[r2SCAN] (Ca, Ti)-codoped Al0.67Sc0.33N in the rocksalt structure (4.17% and 4.17% of cation sites, respectively), unstressed, disorder represented by a single Al28Sc16Ti2Ca2N48 quasirandom cell (remark: not checked against measurements): unit-cell parameter a = 4.265 Å
[RPBE//rev-vdW-DF2] *MoCl4 → *MoCl3 + *Cl on NH*-precovered Mo(110), 7.1 NH* nm⁻², supercell area of 1.12 nm² (remark: the layer has a lower arrangement that the search missed; the layer rearranges into a higher form than its reference, and a lower one may exist; the search may have missed a lower arrangement of the layer): apparent activation energy relative to the gas-phase reactant = -2.26 eV, change in transition-state energy from the clean surface, with both energies relative to the gas = 1.17 eV
[HSE06 (partly with r²SCAN force constants) + T-matrix] wurtzite AlN (P63mc), La on Al's site, neutral (remark: not checked against measurements; from a small supercell, whose images affect the defect strongly): ν_res, lowest resonant scattering frequency of phonons, sharp or broad, from phase shifts = 2.7 THz
[rev-vdW-DF2] CH3C(O)2CHCO on the (100) surface of rhodium: net Bader charge of the adsorbate = -1.34 e, work function change upon adsorption at one adsorbate per 1.16 nm² = -0.30 eV, upper end of the adsorbate's harmonic vibrational spectrum = 3041 cm⁻¹
[r2SCAN] amorphous indium-zinc oxide (2:1 In:Zn), Zn atom (bonded to 4 O; to 5 O without the defect; 2.64 Å from the defect) at an O vacancy (charge 0; the missing O was bonded to 3 In and 1 Zn; nearest metals In at 1.2 Å, In at 2.2 Å, In at 2.4 Å, Zn at 2.6 Å and In at 3.6 Å) (remark: not checked against measurements; a learned potential made the glass; it may ionize in a larger cell; with the core hole its sign may differ): initial-state Zn 1s binding energy relative to the average for zinc in the defect-free film = -0.01 eV, Zn 1s binding energy shift in the initial-state approximation, relative to the same atom without the defect = 0.24 eV
[HSE06] hexagonal GaN, cadmium–zinc complex (Cd_{Ga}–Zn_{Ga}), charge -1, spin 1/2, about C1 symmetry, nucleus: Cd with 4 N at 2.15 to 2.22 Å, part of the defect, 2.22 Å from the atom with the most spin (remark: the isotropic part lacks core polarization): ¹¹¹Cd isotropic hyperfine coupling constant = 298 MHz, axial hyperfine parameter b of ¹¹¹Cd (defined by A∥ = a + 2b) = -43.1 MHz
[rev-vdW-DF2] bare wurtzite ZnO(10-10), ordered monolayer of the phosphonic acid C11H25O3P (R-PO(OH)2 → RPO3H* + H*, R = undecyl, H* on a surface anion), 3.98 molecules per nm², 2 per cell (remark: this kind of calculation missed its lab check; such tilts were far too large; a proton has passed between the heads, so the equation gives their average form): average tail tilt angle from the surface normal = 45.5 degrees
[r2SCAN] ferroelectric orthorhombic HfO2, carbon–scandium complex (C_{O}–Sc_{Hf}), charge +2, at a 3-fold site of O, C1 symmetry, atom: the defect's C, with 2 O, 1 Sc and 1 Hf as neighbours: largest principal self-force constant with all other atoms frozen = 37.4 eV/Å², on-site IFC (intermediate axis, other atoms fixed) = 23.0 eV/Å², minimum principal value of the onsite force-constant tensor Φ_ii (all other atoms clamped) = 12.9 eV/Å²
[PBE0-D3(BJ)/SMD//B3LYP-D4] the aqueous cleavage of the Ge-N bond of GeF3-NH2 (a cluster model of the oxidised surface of a nitride of Ge) by H3PO4, 3 further explicit waters, etchant at 1 mol/L, an alternative to the lowest path found, associative path (remark: this method missed its lab check; rough, as a constrained structure stands in for a saddle): Gibbs free energy barrier at 25 °C (largest rise from the reactants or any preceding minimum) = 89.4 kJ mol⁻¹
[B3LYP-D4/C-PCM] third transition state in the aqueous cleavage of the Si-P bond of SiH2(OH)-PH2 (a cluster model of phosphorus-doped silicon) by water (helped by NH3), 3 further explicit waters, etchant at 1 mol/L, associative path; at this point: H transfer: Si–P distance to the leaving group = 4.009 Å, imaginary frequency (absolute value) = 1207 cm⁻¹
[HSE06 ΔSCF on r²SCAN geometries] amorphous indium-zinc oxide (1:1 In:Zn), O atom (neighbours In at 2.14 Å (which has 5 O), In at 2.15 Å (4 O), In at 2.16 Å (4 O); 1.53 Å from the defect) at an O vacancy (charge +2; the missing O was bonded to 4 In; nearest metals In at 1.7 Å, In at 2.5 Å, In at 2.7 Å, In at 2.7 Å and Zn at 3.5 Å) (remark: not checked against measurements; a learned potential made the glass; the structure isn't a minimum in HSE06; without the cell's charged background, about 0.2 eV higher per unit of positive charge): E_B(O 1s) − ⟨E_B(O 1s, defect-free film)⟩ = 0.60 eV
[PBE0-D3(BJ)/SMD//B3LYP-D4] silicon nitride wet-etch step in which aqueous HF with HCl breaks the Si-N bond of the model cluster Si(NHSiH3)F2-NHSiH3, 3 additional explicit water molecules, 1 M preassociated etchant, alternative associative pathway, not the lowest path found (remark: this method missed its lab check; ωB97M-V's Si-N barriers are far below those from measured etch rates): Gibbs free energy barrier at 25 °C (largest rise from the reactants or any preceding minimum) = 54.0 kJ mol⁻¹
[r²SCAN with HSE06 band edges] ordered In0.25Al0.75P (#215), substitutional titanium impurity at the aluminum site, chemically ordered alloy, elemental reservoirs (Δμ_i = 0 for all species) (remark: not checked against measurements): defect formation energy E^f for a mid-gap Fermi level = 0.68 eV, most stable charge state with the Fermi level at midgap = 0.00 e
[DD-PBE0 on HSE06 geometries] InGaZnO4 (P2/m), Li on Zn's site next to interstitial F, Ga and Zn ordered in rows, charge +1, spin 3/2, about C1 symmetry: total spin-up minus spin-down population of the F atoms = 0.05 electrons, total spin-up minus spin-down population of the Ga atoms = -0.05 electrons, total spin-up minus spin-down population of the In atoms = -0.01 electrons, total spin-up minus spin-down population of the Li atoms = 0.00 electrons, total spin-up minus spin-down population of the O atoms = 2.97 electrons, total spin-up minus spin-down population of the Zn atoms = 0.04 electrons
[r²SCAN+rVV10] Si(100)-(2×1), with one H on each dimer atom, reaction Si-H* + Al(NMe2)3 → Si-Al(NMe2)2* + HNMe2 (ligand exchange on a hydrogen-ended surface), 1.18 nm² cell: d_Al–Si (newly formed bond, final state) = 2.44 Å
[ωB97M-V//r²SCAN+rVV10] amorphous SiO2 with 4.1 OH per nm², etch step (*O)3Si(OH) + HF(g) + NH3(g) → (*O)2SiF(OH) + *OH + NH3(g) (HF breaking the Si-O back bond, with NH3 as the proton's relay), at a site where one Si atom starts bonded to O at 1.59, O at 1.61, O at 1.64, O at 1.65 Å, 1.45 nm² cell (remark: not checked against measurements; a proton is already shared or passed in the adsorbed state; one patch of a glass that a learned potential made; one site of one small amorphous model; the surface is metastable, as it has a lower form): total co-adsorption energy of the two molecules in the initial state, negative for binding = -1.62 eV
[HSE06 on r²SCAN geometries] amorphous indium-gallium oxide (1:5 In:Ga), Ga atom (bonded to 5 O; 2.48 Å from the defect) at an O vacancy (charge +2; the missing O was bonded to 3 Ga; nearest metals Ga at 1.8 Å, Ga at 2.0 Å, Ga at 2.3 Å, Ga at 2.5 Å and Ga at 3.2 Å) (remark: such values missed their lab check; a learned potential made the glass; includes a lasting rearrangement of the glass): ⁷¹Ga C_Q = 22.9 MHz
[LAK] substitutional C_O in the a-ZrO2-based stack between TiN(001) electrodes, O excess 5.2 nm⁻², d = 1.0 Å from the electrode's outermost plane, interface 1, 1 Ti + 2 Zr coordination, 8.6×10¹³ cm^-2 (remark: one site in one model; the defect moves or rebonds away from this site; includes another atom's leaving its site; includes a wider rearrangement of the stack; another form of the defect shifts it differently; only its sign was checked against measurements): electron barrier shift (positive for an increase in effective work function) = -0.18 eV
[TASK on r²SCAN geometries] BP (F-43m) with S on 3.12% of the P sites (1.3×10²¹ cm⁻³), periodic array of neutral dopants, at the undoped r2SCAN lattice, no spin-orbit coupling (remark: not checked against measurements): ΔE_V on doping (host-core aligned) = -0.089 eV, fraction of spectral weight preserved at the valence band edge = 99 %, projection of the VBM state onto S = 1.2 %, change in CBM energy due to doping, with the host atom cores as reference = -0.097 eV, Bloch character retained by the conduction band edge = 98 %, S character at the bottom of the conduction band = 4.3 %
[harmonic transition-state theory on RPBE//rev-vdW-DF2] the reaction Al(CH3CH(CH2)CH3)3F* → Al(CH3CH(CH2)CH3)2F* + CH3CH(CH2)CH3* on Al/Ir-terminated IrAl(110) (remark: a bond is so stretched that an adsorbate may be little more than its pieces; the path may not begin at the reactant's pose; DFT didn't follow the whole path): log10 k_fwd (s⁻¹) at 200 °C = 2.2, log10 k_fwd (s⁻¹) at 300 °C = 4.0, log10 k_fwd (s⁻¹) at 400 °C = 5.2, log₁₀(k_−1/s⁻¹), reverse step, per site with θ = 1 for each reacting adsorbate, T = 300 °C = -5.9
[HISS] 4H-SiC (P63mc), Mg on Si's site next to interstitial H, on the quasi-cubic site of Si, net spin 1 μB at charge 0 and 0 μB at charge -1 (remark: this method missed its lab check): (1−/0) thermodynamic transition level above the valence band edge = 0.88 eV, (1−/0) thermodynamic transition level below the conduction band edge = 2.80 eV
[HSE06] rutile SnO2 (P42/mnm), Ta on Sn's site next to Zn on Sn's site, charge +1, spin 1, about C1 symmetry, nucleus: O with 2 Sn at 2.19 to 2.21 Å and 1 Zn at 2.22 Å, 2.88 Å from the atom with the most spin: local p-channel spin population (PAW-sphere projection) = 0.735 electrons
[DD-r²SCAN] zinc-blende GaAs (#216), sulfur–vacancy complex (S_{As}–V_{Ga}), total spin moment of 2 μB in the 0 charge state and 1 μB in the -1 charge state (remark: the spin is unsure): configuration-coordinate difference ΔQ between the q = 0 and q = -1 equilibrium geometries = 2.99 amu^½ Å, maximum ionic displacement between the 0 and -1 charge states = 0.16 Å
[HSE06] monoclinic ZrO2 (#14), nitrogen–yttrium complex (N_{O}–Y_{Zr}), charge +1, spin 1/2, on the O site with 3 Zr at a mean 2.09 Å, about C1 symmetry, nucleus: Zr with 7 O at 2.07 to 2.32 Å, 3.19 Å from the atom with the most spin (remark: the isotropic part lacks core polarization): axial hyperfine parameter b of ⁹¹Zr (defined by A∥ = a + 2b) = -1.85 MHz